Simulation summary

Crystal  Symmetry  Functional  Result
Ca3PtAl3Ge2  P-62m  r2SCAN  optical absorption per unit volume of a small spherical particle in water between 400 and 700 nm 14 μm²/μm³; optical absorption per unit volume of a small spherical particle in water between 700 and 1350 nm 3.4 μm²/μm³
La-Ru-In compound La2Ru2In  No. 15  r2SCAN  average imaginary part of the interband relative permittivity (800–2500 nm) 32
Nb-Ru compound Nb2Ru  No. 164  r2SCAN  E_form -0.28 eV/atom
RbMnAs2O7  No. 2  r2SCAN+U shifted to the HSE06 gap  direct optical absorption onset E_onset at 1 μm⁻¹ 3.33 eV; calculated E_onset − Eg 0.30 eV; direct optical absorption onset E_onset at 10 μm⁻¹ 4.45 eV; 589 nm absorption coefficient due to k-conserving transitions 0.00 per μm; photovoltaic efficiency limit of a 0.5 μm film from direct optical transitions 1.8 %
rubidium cadmium chromium chloride (Rb2CdCrCl6)  No. 139  r2SCAN+U+rVV10 shifted to the HSE06 gap  calculated E_onset − Eg 0.40 eV; direct optical absorption onset E_onset at 10 μm⁻¹ 2.68 eV; 589 nm absorption coefficient due to k-conserving transitions 0.00 per μm; photovoltaic efficiency limit of a 0.5 μm film from direct optical transitions 12.0 %
UO2(C2O4)·3H2O  No. 14  r2SCAN+rVV10  uranium 6d occupation number per atom 1.7; uranium 6d band centre (filled states only, valence band top at zero) -3.51 eV; uranium 5f occupation number per atom 2.6; uranium 5f band centre (filled states only, valence band top at zero) -1.69 eV; hydrogen 1s occupation number per atom 0.4; hydrogen 1s band centre (filled states only, valence band top at zero) -6.58 eV
Sc5Mo2  I4/mmm  r2SCAN  mean atomic volume 21.9 Å³ per atom
Ti-Ru-Zn compound Ti4RuZn3  No. 123  r2SCAN  mean atomic volume 15.0 Å³ per atom
Mg-Ti compound MgTi  No. 129  r2SCAN  optical absorption per unit volume of a small spherical particle in water between 400 and 700 nm 11 μm²/μm³; optical absorption per unit volume of a small spherical particle in water between 700 and 1350 nm 3.5 μm²/μm³
Ba7Pt(BO3)6  No. 148  r2SCAN  average Bader charge of Ba 1.63 e; average Bader charge of Pt 1.63 e; average Bader charge of B 2.39 e; average Bader charge of O -1.52 e
sodium aluminum fluoride (NaAlF4)  No. 14  r2SCAN + SOC  magnitude of the valence-band spin splitting 0.00 meV; spin-splitting coefficient αVB 0.00 eV Å; conduction-band spin splitting 0.00 meV; linear spin-splitting coefficient of the conduction band 0.00 eV Å
gallium zirconium iodide (Ga2ZrI6)  No. 148  r2SCAN+rVV10 shifted to the HSE06 gap  refractive index at 589 nm (E ⊥ c) 3.39; index of refraction along c at a wavelength of 589 nm 2.60